Simulation summary

* trigonal BiSbTe3 (space group P3m1), arsenic-on-tellurium substitution (site 6 of 9), 3.7% As substitution: r2SCAN+D3(BJ) lattice parameter a 4.320 Å, unit cell dimension c 30.84 Å, mean distance between the dopant and its 6 nearest neighbours 3.058 Å, relative change in volume per atom -1.611 %
* stannite Cu2HgGeS4 (space group I-42m), neutral S vacancy, under +1.5% of biaxial strain in the (001) plane, 32-atom cell, from the pure elements: MACE-MPA-0+D3(BJ) (machine-learned potential) formation enthalpy 1.84 eV
* delafossite ScCuO2 (space group R-3m), neutral oxygen vacancy, 28-atom supercell: PBEsol maximum change in position of a host atom 0.324 Å
* tetragonal NbTa3Si4C8 (space group I-4m2), neutral silicon on the tantalum site (site 2 of 2), pure-element reservoirs, 32-atom supercell: r2SCAN+rVV10 (remark: doubtful: it includes the strain energy of another functional's geometry) formation enthalpy -0.91 eV
* trigonal platinum sulfide (PtS2) (space group P-3m1), freestanding sheet, 5-layer stack: PET-OMAD-S+D3(BJ) (machine-learned potential) cleaving energy 1.00 J/m^2
* CdI2-type HfS2, freestanding sheet, 4-layer stack: r2SCAN+rVV10 ionization energy 6.61 eV
* rhombohedral NbTiCN (space group R3m), neutral carbon on the nitrogen site, 28-atom supercell: PBE mean radial shift ⟨Δr⟩ of the defect's first neighbours (negative if inward) -0.030 Å, maximum change in position of a host atom 0.039 Å
* orthorhombic titanium ruthenium oxide (TiRuO4) (space group Cmmm): HSEsol largest atomic spin magnetic moment 1.209 Bohr magnetons
* rock-salt TaC (space group Fm-3m), (001) surface, 17.9 Å film: PBE average nearest-neighbor distance ⟨dNN⟩ 2.204 Å, slab thickness between the outermost nuclei 15.84 Å, min. internuclear distance 2.101 Å
* monoclinic Ga4GeS8 (space group C2/m), arsenic-on-sulfur substitution (next to 2 Ga and 1 Ge), site fraction 1/24: PBE lattice parameter a 17.56 Å, b 3.617 Å, unit cell dimension c 12.72 Å, mean distance between the dopant and its 3 nearest neighbours 2.505 Å, relative change in volume per atom -1.608 %
* stannite CdCu2GeSe4, neutral cadmium vacancy, pure-element reservoirs, 32-atom supercell: PBEsol formation enthalpy 1.63 eV
* monoclinic silver oxide (Ag3O4) (space group P21/c): PBE min. internuclear distance 2.058 Å